At the GGA-PBE level, an iron substitutional on nickel (Fe$_{Ni}$) in NiSbS (space group P2$_{1}$3) (1 of 8 replaced) (remark: doubtful) shows a density of states N(E) averaged over approximately E$_{F}$ ± 0.4 eV of 0.494 states/eV per atom.
At the GGA-PBEsol level, the (100) surface of Sb2Te3 (space group Immm) (6.5 Å film) shows a specific surface energy of 0.3 J m-2.
At the GGA-PBE level, SnGe$_{3}$(1 0 0) surface (space group Pmn2$_{1}$) (4.2-Å-thick slab passivated with hydrogen) shows a distance between the slab's top and bottom atomic planes, not counting H of 2.132 Å and a closest contact distance among atoms other than hydrogen of 2.455 Å.
At the GGA-PBE level, an arsenic substitutional on sulfur (As$_{S}$) in NaInS$_{2}$ (space group R-3m) (1 of 14 replaced) (remark: doubtful: it includes the strain energy of another functional's geometry) shows a ΔE$_{sub}$ of 2.5 eV.